With DFT (PBEsol), we obtain for the (100) surface plane of CaMnSn (space group P4/nmm) (11.1 Å thick film) (remark: not the ground state) a work function of 3.51 eV.

Calculations on the (010) surface plane of Bi₃Sb (space group Cm) (4.5 Å thick film) with DFT (PBEsol) yield a work function of 4.30 eV.

Calculations on the (010) surface of LiTi2O4 (space group Imm2) (4.0 Å film) with DFT (PBEsol) yield a work function of 2.58 eV.

With DFT-LDA, we obtain for a 2D sheet of TaMoS₄ (space group Pm) (1L) a work function of 6.20 eV.

With DFT-LDA, we obtain for the (100) surface plane of MnP-type PdSi (11.1 Å thick film) a work function of 4.97 eV.

Calculations on the (11-20) surface plane of AgCu (space group R-3m) (5.5 Å thick film) with DFT (PBEsol) yield a work function of 4.40 eV.

With r2SCAN meta-GGA, we obtain for neutral W on the Nb site (W_Nb) in a sheet of NbWS₄ (36-site supercell) a work function of 6.04 eV.

With r2SCAN+rVV10, we obtain for the (111) surface plane of L12 TiNi₃ (6.2 Å thick film) a work function of 4.95 eV.